DFT results

HSE06 on r2SCAN geometries gives a Zn atom (neighbours O at 1.91, 1.97 and 1.99 Å; nearest metal In at 3.00 Å; 1.96 Å from the defect) at an O vacancy holding one H (charge 0; as H on metal; the missing O was bonded to 1 In, 1 Ga and 1 Zn; nearest metals In at 1.8 Å, Zn at 2.0 Å, Ga at 2.3 Å, In at 3.7 Å and Zn at 4.1 Å) in low-density a-InGaZnO₄ model with ρ = 4.75 g·cm⁻³ (remark: not checked against measurements; a learned potential made the glass; the isotropic part lacks core polarization; this form is never the stable one in HSE06) a zinc-67 isotropic hyperfine constant of 80.2 MHz, a zinc-67 principal hyperfine parameter A of smallest magnitude of 74.0 MHz, a principal value of A(⁶⁷Zn) with the second-largest magnitude of 75.7 MHz and a principal value of A(⁶⁷Zn) with the largest magnitude of 91.1 MHz.
r2SCAN gives a Zn atom (neighbours O at 1.92, 1.94, 1.96 and 2.02 Å; nearest metal Ga at 2.70 Å; 2.36 Å from the defect) at interstitial H (charge 0; as H on metal; nearest metals Zn at 1.7 Å, Zn at 1.7 Å, Zn at 2.4 Å, Ga at 3.0 Å and Ga at 3.3 Å) in amorphous Ga-Zn oxide (Ga:Zn = 1:5) (remark: a learned potential made the glass; the isotropic part lacks core polarization; this form is never the stable one in HSE06) a zinc-67 isotropic hyperfine constant of -7.7 MHz, a zinc-67 principal hyperfine parameter A of smallest magnitude of -7.1 MHz, a principal value of A(⁶⁷Zn) with the second-largest magnitude of -7.9 MHz and a principal value of A(⁶⁷Zn) with the largest magnitude of -8.0 MHz.